DFT results

Crystal & System & Method & Distance between Se and Br [Å] & Distance between Se and N [Å] & Bromine–selenium–nitrogen angle [deg] \\
\hline
gaseous SeBr(NH2) & name: amidobromoselenium & ωB97X-D3(BJ) & 2.337 & 1.791 & 104 \\